First-principles data

Formula; Symmetry; Method; Remark; Cell volume per atom [Å³ per atom]
tetragonal AgAlNiPt; P4mm, no. 99; SevenNet-l3i5 (machine-learned potential); doubtful: it relaxed to a cell whose proportions differ from the given one's by over 8%; 15